| compound | symmetry | system | method | remark | result |
|---|---|---|---|---|---|
| Al$_2$CuAg | P-6m2, No. 187 | (0001) plane strained biaxially by -0.5% | EAM (force field) | doubtful: it relaxed to a cell whose proportions differ from the given one's by over 8% | lowest optical phonon frequency at Γ (imaginary shown as negative) 54.84 cm^-1 |
| Co$_3$IrGeSi$_3$ | R3, No. 146 | at 1.5 gigapascals | GGA-PBEsol | - | lowest optical phonon frequency at Γ (imaginary shown as negative) 141.3 cm^-1 |
| cubic gallium(III) phosphide | - | (001) plane strained biaxially by +2.4% | GFN1-xTB (tight binding) | - | lowest optical phonon frequency at Γ (imaginary shown as negative) 285.6 cm^-1 |
| TiHf$_4$CN$_4$ | R3m, No. 160 | - | SevenNet-l3i5 (machine-learned potential) | - | lowest optical phonon frequency at Γ (imaginary shown as negative) 72.02 cm^-1 |
| Ni$_8$CoFe$_3$ | P2/m, No. 10 | - | MEAM (force field) | - | lowest optical phonon frequency at Γ (imaginary shown as negative) 123.7 cm^-1 |
| CdPbSSe | P4/mmm, No. 123 | - | SevenNet-l3i5 (machine-learned potential) | - | lowest optical phonon frequency at Γ (imaginary shown as negative) -87.19 cm^-1 |
| CdZnS2 | P-4m2 | - | PET-MAD-S 1.6 (machine-learned potential) | - | lowest optical phonon frequency at Γ (imaginary shown as negative) 68.94 cm^-1 |
| Cd$_2$PCl | R3m, No. 160 | - | PET-OMat-S (machine-learned potential) | - | lowest optical phonon frequency at Γ (imaginary shown as negative) 36.14 cm^-1 |
| body-centered tetragonal zinc(II) oxide | - | - | SevenNet-l3i5 (machine-learned potential) | - | lowest optical phonon frequency at Γ (imaginary shown as negative) 48.44 cm^-1 |
| BaPbZrHfO6 | Pmm2 | - | SevenNet-l3i5 (machine-learned potential) | - | lowest optical phonon frequency at Γ (imaginary shown as negative) -51.52 cm^-1 |
| hexagonal GST-225 | P-3m1, No. 164 | (0001) plane strained biaxially by -1.6% | rVV10 | - | lowest optical phonon frequency at Γ (imaginary shown as negative) -40.74 cm^-1 |
| ZnMgO$_2$ | P-4m2, No. 115 | - | GGA-PBEsol | - | lowest optical phonon frequency at Γ (imaginary shown as negative) 181.2 cm^-1; average high-frequency dielectric constant 3.798; static refractive index n(0) averaged over directions 1.949 |
| ZnS (zinc(II) sulfide) | P6$_2$22, No. 180 | - | Stillinger-Weber (force field) | doubtful: it relaxed to a cell whose proportions differ from the given one's by over 8% | lowest optical phonon frequency at Γ (imaginary shown as negative) 95.26 cm^-1 |
| Cr$_3$WN$_4$ | P-6m2, No. 187 | - | MACE-MPA-0 (machine-learned potential) | - | lowest optical phonon frequency at Γ (imaginary shown as negative) 102.2 cm^-1 |
| Mo$_4$ZrHf | F-43m, No. 216 | - | GGA-PBEsol | - | lowest optical phonon frequency at Γ (imaginary shown as negative) 139.1 cm^-1 |
| AlBNAs | P-6m2, No. 187 | constrained to the AlBNP lattice | PBE+D3(BJ) | - | lowest optical phonon frequency at Γ (imaginary shown as negative) -202.8 cm^-1 |
| Nb$_3$TaP$_4$ | C2, No. 5 | - | MACE-MPA-0 (machine-learned potential) | - | lowest optical phonon frequency at Γ (imaginary shown as negative) 102.8 cm^-1 |
| wurtzite gallium(III) nitride | - | (10-10) plane strained biaxially by +1.6% | GGA-PBE | - | lowest optical phonon frequency at Γ (imaginary shown as negative) 136.2 cm^-1 |
| ZrHfN$_2$ | P4/mmm, No. 123 | (001) plane strained biaxially by +1.6% | r²SCAN | - | lowest optical phonon frequency at Γ (imaginary shown as negative) 170.4 cm^-1 |
| InBPAs | R3m | - | GGA-PBEsol | - | lowest optical phonon frequency at Γ (imaginary shown as negative) 69.32 cm^-1 |
| MnBr$_2$ (manganese dibromide) | - | sheet | r²SCAN | - | lowest optical phonon frequency at Γ (imaginary shown as negative) 85.60 cm^-1 |
| SiC$_7$ | P-43m, No. 215 | - | GGA-PBE | - | lowest optical phonon frequency at Γ (imaginary shown as negative) 526.8 cm^-1 |
| YRbS$_2$ | R-3m, No. 166 | (11-20) plane strained biaxially by -2% | GGA-PBE | - | lowest optical phonon frequency at Γ (imaginary shown as negative) 77.60 cm^-1 |
| Sn$_4$S$_5$Se$_3$ | Pm, No. 6 | Pm configuration, 50% heteroatomic pairs | MACE-MPA-0+D3(BJ) (machine-learned potential) | - | lowest optical phonon frequency at Γ (imaginary shown as negative) 29.61 cm^-1 |